Computed values

Formula; Space group; Case; Functional; Remark; Defect formation energy [eV]
rhombohedral titanium ruthenium oxide TiRu₃O₈; R-3; neutral hydrogen in an interstitial position, vs. pure elements, 24 atoms/cell; DFT-LDA; doubtful: it includes the strain energy of another functional's geometry; -1.23
aluminum arsenide AlAs; -; neutral copper in an interstitial position, arsenic-rich, 54 atoms/cell; r²SCAN; doubtful: it includes the strain energy of another functional's geometry; 2.06
tetragonal rubidium zinc arsenide RbZn₄As₃; P4/mmm; neutral arsenic interstitial, vs. pure elements, 32 atoms/cell; GGA-PBEsol; doubtful: it includes the strain energy of another functional's geometry; 1.56
tetragonal titanium nickel silicide TiNiSi₂; P4/mmm; neutral titanium vacancy, vs. pure elements, 32 atoms/cell; GGA-PBEsol; -; 1.75
trigonal indium gallium arsenide InGaAs₂; P3m1; neutral indium on the gallium site, vs. pure elements, 36 atoms/cell; PBE+D3; doubtful: it includes the strain energy of another functional's geometry; 0.22
monoclinic NaPSe₂; C2/m; neutral phosphorus on the selenium site (4-fold site), vs. pure elements, 32 atoms/cell; GGA-PBEsol; doubtful: it includes the strain energy of another functional's geometry; 1.15
rhombohedral indium gallium zinc oxide InGaZnO₄; R3m; neutral indium vacancy, vs. pure elements, 28 atoms/cell; GGA-PBE; doubtful: it includes the strain energy of another functional's geometry; 8.20
beta-MnO₂; P4₂/mnm; neutral oxygen vacancy, oxygen-rich, 24 atoms/cell; GGA-PBEsol; -; 3.03
3C-SiC; F-43m; neutral C vacancy, 54-atom cell, C-rich; PET-OMat-S (machine-learned potential); -; 3.50
γ-brass Au₅Cd₈; -; neutral gold vacancy (12-fold site), cadmium-rich, 26 atoms/cell; r²SCAN+D3(BJ); doubtful; 0.15
Ti2NbMoAl12; Pmmm; neutral Mo-on-Al antisite (site 6 of 6), 32-atom cell, from the pure elements; GGA-PBEsol; -; 1.57
trigonal GaAl₂PAs₂; P3m1; neutral aluminum vacancy (next to 1 As and 3 P), vs. pure elements, 24 atoms/cell; WC; doubtful: it includes the strain energy of another functional's geometry; 4.34